Calculated properties

Q: What does r2SCAN+rVV10 give for the reaction W-O + H2 → W-H + H-O of one molecule with one W-O bond in WO₃ with an amorphous structure (lowest found in a search over such bonds) (remark: barely checked against measurements; a learned potential made the glass; its cells are open ones, with large voids; probably about 0.2 eV too low, to judge by coupled cluster on molecules; the search is unsure in glasses with a metal; reducing the cations instead may be far more favourable; may be too high, as the bonds picked for it gave no value; the attacked bond doesn't fully break)?
A: The transition-state energy (relative to the free gas and the empty glass) is 1.32 eV.

Task: estimate the r2SCAN+rVV10 result for the reaction La-O + H2 → La-H + H-O of one molecule with one La-O bond in amorphous La2Si2O7 (at one 2.43 Å bond picked as typical, with the attacked La bonded to 8 O, and the leaving O to 1 Si and 2 La at angles of 108° and 157° to the bond) (remark: barely checked against measurements; a learned potential made the glass; other bonds change too; probably about 0.2 eV too low, to judge by coupled cluster on molecules; the search is unsure in glasses with a metal; the attacked bond doesn't fully break).
Answer: transition-state energy (relative to the free gas and the empty glass) 1.74 eV

Q: What does r2SCAN+rVV10 give for the reaction Si-O + NH3 → Si-NH2 + H-O of one molecule with one Si-O bond in amorphous HfSiO4 (at one 1.59 Å bond picked as typical, with the attacked Si bonded to 4 O, and the leaving O to 1 Si and 1 Hf at an angle of 157° to the bond) (remark: barely checked against measurements; a learned potential made the glass; probably about 0.2 eV too low, to judge by coupled cluster on molecules; the search is unsure in glasses with a metal; the attacked bond doesn't fully break; a higher saddle may lie on the way)?
A: The transition-state energy (relative to the free gas and the empty glass) is 1.51 eV.

Q: What does r2SCAN+rVV10 give for the reaction Sn-O + CH3OH → Sn-OCH3 + H-O of one molecule with one Sn-O bond in amorphous SnO2 (at one 1.92 Å bond picked for a low transition state, with the attacked Sn bonded to 6 O, and the leaving O to 2 Sn at an angle of 140° to the bond) (remark: barely checked against measurements; a learned potential made the glass; other bonds change too; probably about 0.2 eV too low, to judge by coupled cluster on molecules; the search is unsure in glasses with a metal; the attacked bond doesn't fully break)?
A: The transition-state energy (relative to the free gas and the empty glass) is 1.08 eV.

Task: estimate the PBE0-D3(BJ) on r2SCAN+rVV10 geometries result for the reaction Nb-O + CH3OH → Nb-OCH3 + H-O of one molecule with one Nb-O bond in Nb₂O₅ with an amorphous structure (at one 3.39 Å bond picked for a low transition state, with the attacked Nb bonded to 5 O, and the leaving O to 2 Nb at angles of 113° and 134° to the bond) (remark: barely checked against measurements; a learned potential made the glass; other bonds change too; probably about 0.2 eV too low, to judge by coupled cluster on molecules; the search is unsure in glasses with a metal; the attacked bond doesn't fully break; counted from a lower form of the glass).
Answer: transition-state energy (relative to the free gas and the empty glass) -0.38 eV

Q: What does rev-vdW-DF2 on r2SCAN+rVV10 geometries give for the reaction B-N + HBr → B-Br + H-N of one molecule with one B-N bond in H-containing amorphous SiBCN (8 at.% H, simulated as Si₂₈B₂₄N₅₄C₈H₁₀) (at one 1.44 Å bond picked as typical, with the attacked B bonded to 2 N and 1 C, and the leaving N to 2 B and 1 Si at angles of 98° and 129° to the bond) (remark: barely checked against measurements; the glass is a bond-switching model; this glass's gap and easiest reactions may be those of defects; probably about 0.2 eV too low, to judge by coupled cluster on molecules; the attacked bond doesn't fully break)?
A: The transition-state energy (relative to the free gas and the empty glass) is 2.29 eV and the activation barrier (from the molecule's lowest state beside the bond) is 0.20 eV.

Q: What does r2SCAN+rVV10 give for the reaction Sr-O + NH3 → Sr-NH2 + H-O of one molecule with one Sr-O bond in SrTiO₃ with an amorphous structure (at one 2.79 Å bond picked as typical, with the attacked Sr bonded to 8 O, and the leaving O to 3 Ti and 2 Sr at angles of 75°, 83°, 88° and 161° to the bond) (remark: barely checked against measurements; a learned potential made the glass; other bonds change too; probably about 0.2 eV too low, to judge by coupled cluster on molecules; the search is unsure in glasses with a metal; the attacked bond doesn't fully break)?
A: The transition-state energy (relative to the free gas and the empty glass) is 1.66 eV and the activation barrier (from the molecule's lowest state beside the bond) is 0.58 eV.

Task: estimate the r2SCAN on r2SCAN+rVV10 geometries result for the reaction Si-N + HBr → Si-Br + H-N of one molecule with one Si-N bond in H-containing amorphous SiOCN (11 at.% H, simulated as Si₄₀O₄₀N₁₈C₁₀H₁₄) (at one 1.75 Å bond picked for a low transition state and for a low product, with the attacked Si bonded to 2 O and 2 N, and the leaving N to 3 Si at angles of 125° and 126° to the bond) (remark: barely checked against measurements; the glass is a bond-switching model; probably about 0.2 eV too low, to judge by coupled cluster on molecules; the highest of 2 saddles).
Answer: transition-state energy (relative to the free gas and the empty glass) 0.63 eV and activation barrier (from the molecule's lowest state beside the bond) 0.91 eV

Q: What does r2SCAN+rVV10 give for the reaction Si-CH3 + H2S → Si-SH + CH4 of one molecule with one Si-CH3 bond in porous organosilica glass (SiCOH) with Me/Si = 2/3 (simulation cell: Si₂₇C₁₈O₄₅H₅₄) (at one 1.84 Å bond picked for a low transition state, with the attacked Si bonded to 3 O and 1 C, and the leaving C to 3 H and 1 Si at angles of 111°, 111° and 111° to the bond) (remark: barely checked against measurements; the glass is a bond-switching model; probably about 0.2 eV too low, to judge by coupled cluster on molecules)?
A: The transition-state energy (relative to the free gas and the empty glass) is 2.07 eV and the activation barrier (from the molecule's lowest state beside the bond) is 2.47 eV.

Task: estimate the rev-vdW-DF2 on r2SCAN+rVV10 geometries result for the reaction Sn-O + NH3 → Sn-NH2 + H-O of one molecule with one Sn-O bond in ZnSnO₃ with an amorphous structure (lowest found in a search over such bonds) (remark: barely checked against measurements; a learned potential made the glass; probably about 0.2 eV too low, to judge by coupled cluster on molecules; the search is unsure in glasses with a metal; the attacked bond doesn't fully break; includes a lasting rearrangement of the glass; a higher saddle may lie on the way).
Answer: transition-state energy (relative to the free gas and the empty glass) 1.24 eV

Q: What does rev-vdW-DF2 on r2SCAN+rVV10 geometries give for the reaction Hf-O + NH3 → Hf-NH2 + H-O of one molecule with one Hf-O bond in HfAl₂O₅ with an amorphous structure (mean over 2 typical bonds) (remark: barely checked against measurements; a learned potential made the glass; probably about 0.2 eV too low, to judge by coupled cluster on molecules; the search is unsure in glasses with a metal; the molecule may have easier ways to react; at some sites the attacked bond doesn't fully break)?
A: The transition-state energy (relative to the free gas and the empty glass) is 2.64 eV.

Task: estimate the r2SCAN on r2SCAN+rVV10 geometries result for the reaction Si-N + H2 → Si-H + H-N of one molecule with one Si-N bond in Hf₂Si₂O₅N₂ with an amorphous structure (at one 1.71 Å bond picked for a low transition state, with the attacked Si bonded to 2 O and 2 N, and the leaving N to 1 Si and 3 Hf at angles of 84°, 123° and 134° to the bond) (remark: barely checked against measurements; a learned potential made the glass; other bonds change too; probably about 0.2 eV too low, to judge by coupled cluster on molecules; the search is unsure in glasses with a metal; the attacked bond doesn't fully break; a higher saddle may lie on the way).
Answer: transition-state energy (relative to the free gas and the empty glass) 1.48 eV and activation barrier (from the molecule's lowest state beside the bond) 1.28 eV

Q: What does rev-vdW-DF2 on r2SCAN+rVV10 geometries give for the reaction Si-Si + H2 → Si-H + H-Si of one molecule with one Si-Si bond in amorphous hydrogenated silicon-rich nitride (SiN:H) with 13 atomic percent hydrogen (simulation cell Si₅₂N₅₆H₁₆) (at one 2.37 Å bond picked as typical, with the attacked Si bonded to 2 N and 2 Si, and the leaving Si to 1 H, 2 N and 1 Si at angles of 100°, 114° and 119° to the bond) (remark: barely checked against measurements; the glass is a bond-switching model; other bonds change too; probably about 0.2 eV too low, to judge by coupled cluster on molecules; the highest of 2 saddles; a higher saddle may lie on the way)?
A: The transition-state energy (relative to the free gas and the empty glass) is 2.74 eV and the activation barrier (from the molecule's lowest state beside the bond) is 2.86 eV.

Q: What does HSE06-D3(BJ)//r2SCAN+rVV10 give for the etch step (*Ge)(*Si)GeCl2 + Cl(g) → (*Ge)GeCl3 + *Si• (Cl• breaking the Ge-Si back bond, from the Ge side; once the site has reacted with 1 Cl2) on Si₀.₅Ge₀.₅(100)-(2×1) surface, each dimer atom capped by one Cl (at a site where one Ge atom starts bonded to Cl at 2.18, Cl at 2.27, Si at 2.44, Ge at 2.53 Å, 1.22 nm² cell) (remark: this method missed its lab check on barriers; includes the strain of a crowded layer; one random arrangement of the alloy; semilocal DFT tends to lower or remove radicals' barriers; the path was followed in a higher electronic state; the saddle may be that of another motion; without the halogen atom's spin-orbit coupling)?
A: The transition-state energy (relative to the separated reactants) is -0.01 eV.

Task: estimate the PBE0-D3(BJ) on r2SCAN+rVV10 geometries result for the reaction Si-CH3 + CH3OH → Si-OCH3 + CH4 of one molecule with one Si-CH3 bond in methyl-terminated OSG (SiCOH) with Me/Si ≈ 0.33 (Si₃₀C₁₀O₅₅H₃₀ cell) (mean over 3 typical bonds) (remark: barely checked against measurements; the glass is a bond-switching model; probably about 0.2 eV too low, to judge by coupled cluster on molecules).
Answer: transition-state energy (relative to the free gas and the empty glass) 1.70 eV and activation barrier (from the molecule's lowest state beside the bond) 2.00 eV

Q: What does rev-vdW-DF2//r2SCAN+rVV10 give for the etch step (*Si)SiCl3 + Cl(g) → *Si• + SiCl4(g) (Cl• breaking the last Si-Si back bond; once the site has reacted with 2 HCl) on Si(100)-(2×1) surface with every surface dimer terminated by one H per atom (1.18 nm² cell) (remark: r2SCAN+rVV10 missed its lab check on barriers; a barrierless path may exist; semilocal DFT tends to lower or remove radicals' barriers; the path was followed in a higher electronic state; without the halogen atom's spin-orbit coupling)?
A: The transition-state energy (relative to the separated reactants) is -0.28 eV.